DFT results

Tetrakis(dimethylamido)hafnium adsorbed on a full inhibitor layer of trimethoxy(propyl)silane (bound by Si(nPr)(OMe)3 + H* → SiC5H13O2* + CH4O; 2.8 per nm²) on amorphous SiO2 with 4.1 OH per nm² (1.45 nm² cell, gas at 10 Pa) was studied in transition-state theory on HSE06-D3(BJ)//r2SCAN+rVV10 (remark: not checked against measurements; one patch of a glass that a learned potential made; the slab has a lower form; with estimated vibrations), where its log10(θ) at adsorption-desorption equilibrium for the intact molecule, 250 °C, reactions ignored equals -9.1.
Within transition-state theory on optB88-vdW//r2SCAN+rVV10, (1-ethyl-1,4-cyclohexadiene)(ethylbenzene)ruthenium adsorbed on a full inhibitor layer of butylphosphonic acid (bound by BuPO3H2 → PC4H10O3* + ½ H2; 5.7 per nm²) on clean (0001) surface of ruthenium (surface cell area 1.57 nm², p = 10 Pa) (remark: not checked against measurements; crowded by its periodic images; the reference layer relaxed to a lower form; with estimated vibrations) is found to have a log10(θ) at adsorption-desorption equilibrium for the intact molecule, 250 °C, reactions ignored of -6.1.
Tetrakis(ethylmethylamido)hafnium adsorbed on a full inhibitor layer of trimethoxy(propyl)silane (bound by Si(nPr)(OMe)3 + H* → SiC5H13O2* + CH4O; 2.5 per nm²), less one molecule per cell, on amorphous HfO2 with 6.7 OH per nm² (1.19 nm² cell, gas at 10 Pa) was studied in transition-state theory on HSE06-D3(BJ)//r2SCAN+rVV10 (remark: not checked against measurements; crowded by its periodic images; one patch of a glass that a learned potential made; with estimated vibrations), where its log10(θ) at adsorption-desorption equilibrium for the intact molecule, 250 °C, reactions ignored equals -7.1.
WCl5 adsorbed on a full inhibitor layer of bis(dimethylamino)dimethylsilane (bound by SiMe2(NMe2)2 → SiC4H12N* + C2H6N*; 1.1 per nm²) on clean TiN (100) facet (surface cell area 1.78 nm², p = 10 Pa) was studied in transition-state theory on rev-vdW-DF2//r2SCAN+rVV10 (remark: not checked against measurements; its electronic state is in doubt; with estimated vibrations), where its log10(θ) at adsorption-desorption equilibrium for the intact molecule, 400 °C, reactions ignored equals 0.0.
Within transition-state theory on r2SCAN+rVV10, HfCl4 adsorbed on bare a-Al2O3 (surface cell area 1.11 nm², p = 10 Pa) (remark: one patch of a glass that a learned potential made) is found to have a log10(θ) at adsorption-desorption equilibrium for the intact molecule, 250 °C, reactions ignored of 0.0.
(1-ethyl-1,4-cyclohexadiene)(ethylbenzene)ruthenium adsorbed on OH- and NH-terminated β-Si3N4(0001) (6.0 OH/nm², 6.0 NH/nm²) (surface cell area 1.50 nm², p = 10 Pa) was studied in transition-state theory on ωB97M-V//r2SCAN+rVV10 (remark: not checked against measurements; the slab has a lower form), where its log10(θ) at adsorption-desorption equilibrium for the intact molecule, 250 °C, reactions ignored equals -5.6.
Within transition-state theory on rev-vdW-DF2//r2SCAN+rVV10, MoOCl4 adsorbed on a full inhibitor layer of aniline (bound by aniline → C6H6N* + ½ H2; 2.0 per nm²), less one molecule per cell, on clean (110) surface of tungsten (surface cell area 1.48 nm², p = 10 Pa) (remark: not checked against measurements; with estimated vibrations) is found to have a log10(θ) at adsorption-desorption equilibrium for the intact molecule, 400 °C, reactions ignored of 0.0.
Within transition-state theory on optB88-vdW//r2SCAN+rVV10, dicarbonyl(cyclopentadienyl)(ethyl)ruthenium adsorbed on bare Mo(110) (1.12 nm² cell, gas at 10 Pa) (remark: not checked against measurements) is found to have a log10(θ) at adsorption-desorption equilibrium for the intact molecule, 250 °C, reactions ignored of 0.0.